{"formula": "GeLi2RaSe4", "sg": "No. 121", "xc": "MS0", "computed bandgap energy [eV]": 2.07}
{"formula": "Pt2Ag5Au5", "sg": "Pmmm", "case": "-2% uniaxial strain along [010]", "xc": "MS-B86bl", "computed bandgap energy [eV]": 0.00}
{"formula": "N3OTaY2", "sg": "No. 71", "case": "P = 5 GPa", "xc": "PBEsol", "remark": "doubtful: the gap is so narrow that the bands may be crossed or inverted", "computed bandgap energy [eV]": 0.03}
{"formula": "Cu3PO4", "sg": "P-3m1", "xc": "HSE06+D3(BJ)", "computed bandgap energy [eV]": 1.87}
{"formula": "C4CoLiO4", "sg": "No. 215", "case": "P = 4 GPa", "xc": "EV93", "computed bandgap energy [eV]": 4.19}
{"formula": "A15 InNb3", "xc": "HSEsol", "computed bandgap energy [eV]": 0.00, "experiment": "band gap = 0 eV (a metal, no gap)"}
{"formula": "Tl4MnSnF12", "sg": "R-3m", "xc": "LDA", "computed bandgap energy [eV]": 2.17}
{"formula": "AsCs2F6Rb", "sg": "No. 225", "xc": "GW (G0W0 from PBEsol)", "computed bandgap energy [eV]": 6.41}
{"formula": "I6K2Sn", "sg": "No. 225", "xc": "HSE03", "computed bandgap energy [eV]": 0.61}
{"formula": "WSe2", "sg": "P-6m2", "case": "at 1.5 GPa", "xc": "HSEsol", "computed bandgap energy [eV]": 1.44, "experiment": "WSe2 (2H) at ambient pressure: band gap = 1.2 eV (bulk)"}
{"formula": "L12 Fe3Ga", "case": "[111] axis strained uniaxially by +1.5%", "xc": "HISS", "computed bandgap energy [eV]": 0.00}
{"formula": "AuCs2H5", "sg": "No. 107", "case": "under biaxial strain of -2% in the (001) plane", "xc": "HSE03", "computed bandgap energy [eV]": 2.07}
{"formula": "NiAs-type NbS", "case": "P = 7.5 GPa", "xc": "HSE06", "computed bandgap energy [eV]": 0.00}
{"formula": "Hf2NbS8Sn", "sg": "No. 10", "case": "[001] axis strained uniaxially by -1%", "xc": "optB88-vdW", "computed bandgap energy [eV]": 0.00}
{"formula": "Co2MnPdRu2", "sg": "No. 99", "xc": "HSEsol", "remark": "not the ground state", "computed bandgap energy [eV]": 0.00}
{"formula": "Co4STe3", "sg": "P4mm", "xc": "HSE06", "computed bandgap energy [eV]": 0.00}